When Br2F2Ti in Cmmm is calculated with PBE+D3(BJ), the maximum first-shell bond length around bromine is 2.405 Å.
We ran DFT (PBEsol) on β-tellurium trioxide ((0001) biaxial strain, ε = -3%) and found that its lowest zone-centre optic mode frequency (negative when imaginary) is 193.7 1/cm, its direction-averaged optical dielectric constant is 5.295 and its polarization-averaged long-wavelength refractive index is 2.301.
When O2PbSnTe in I4mm is calculated with SevenNet-0 (machine-learned potential), the volume per atom is 20 Å3/atom.
We ran DFT (PBEsol) on Co3Ni2Pt2 in I4/mmm and found that its net spin moment is 1.0 μB/atom.
We ran DFT (PBE) on Hf2O8SnZr in Cmmm (under 6 GPa) and found that its maximum first-shell bond length around zirconium is 2.105 Å and its ΔV/V is -2.843 %.
When rock salt hafnium mononitride is calculated with DFT-LDA, the bulk elastic modulus is 310 GPa. In the lab, it shows a bulk modulus of 260 GPa.
When Rh3Ti in Pm-3m is calculated with MACE-MPA-0 (machine-learned potential), the bulk elastic modulus is 223 GPa.
We ran DFT (PBEsol) on Bi2Ge2Te5 in Cm ((001) biaxial strain, ε = -0.8%) and found that its volume per atom is 31 Å3/atom.
We ran r2SCAN+rVV10 on BiMnS3 in C2/m (+2.25% biaxial strain in the (010) plane, other dimensions held) and found that its max. atomic spin moment ms is 3.093 μB.
When Zr2WMoN4 in Cm (-1% biaxial strain in the (001) plane) is calculated with DFT (r2SCAN), the unit cell dimension a is 12.58 Å, the length of lattice vector b is 2.961 Å, the cell length c is 5.134 Å, the calculated density is 9.780 g/cc, the average nearest-neighbor distance ⟨dNN⟩ is 2.195 Å and the shortest bond length from Zr to its first coordination sphere is 2.230 Å.
When GeHgN2 in P3m1 is calculated with DFT (PBE), the volume per atom is 15 Å3/atom.
When HfZrCN in P-6m2 (-3% biaxial strain in the (0001) plane) is calculated with AM05, the volume per atom is 12 Å3/atom.
We ran DFT (PBEsol) on SiO2 (silicon dioxide) in Pna2_1 (+3.6% [010] uniaxial strain) (remark: doubtful) and found that its length of lattice vector b is 7.323 Å.
We ran DFT (PBEsol) on Mg2O4Zr in Imma and found that its electron effective mass m* is 1.13 mₑ.
We ran DFT (r2SCAN) on GaIn2Sb3 in Imm2 and found that its lowest zone-centre optic mode frequency (negative when imaginary) is 43.42 1/cm.
When Zn3Sb2P4 in P-43m is calculated with rVV10 (remark: doubtful: it includes the strain energy of another functional's geometry), the formation energy per atom is 0.2 eV/atom.